## SiO2 on 4H-SiC(1-100), Si atom (bonded to 2 O at 1.64 to 1.66 Å, 1 C at 1.97 Å and 1 Si at 2.48 Å; 1.4 Å from the defect's centre; 1.6 Å into the amorphous SiO2 from the interface) at an O vacancy (charge 0; 2.6 Å into the amorphous SiO2 from the interface) in a stack
HSE06 ΔSCF results
remark: atoms' shifts narrowly missed their lab check; one small model of the interface; the frozen core made Si's shifts 12% too large in test molecules; includes this model's interface dipole
shift in the silicon 2p core-electron binding energy from its mean inside the pristine 4H-SiC: 1.30 eV

## SiO2 on (001)-oriented Si with 1.5% compressive biaxial strain applied, Si atom (bonded to 4 Si at 2.34 to 2.58 Å; 2.1 Å from the defect's centre; 6.3 Å into the Si from the interface) at a Si vacancy (charge -1; spin moment 1 μB; 7.7 Å into the Si from the interface) in a stack
HSE06 ΔSCF results
remark: atoms' shifts narrowly missed their lab check; one small model of the interface; the mean of any spin-split line; the frozen core made Si's shifts 12% too large in test molecules; not converged with the cell's size
Si 2p core-level shift (CLS) referenced to the same atom in the defect-free cell: -0.69 eV

## Si3N4/Si(001) stack, Si atom (bonded to 4 Si at 2.35 to 2.42 Å; 2.3 Å from the defect's centre; 7.8 Å into the Si from the other interface) at a Si vacancy (charge -1; spin moment 1 μB; 9.3 Å into the Si from the interface) in a stack
PBEsol ΔSCF on HSE06 geometries results
remark: atoms' shifts narrowly missed their lab check; one small model of the interface; the mean of any spin-split line; the frozen core made Si's shifts 12% too large in test molecules
Si 2p core-level shift (CLS) referenced to the same atom in the defect-free cell: -0.37 eV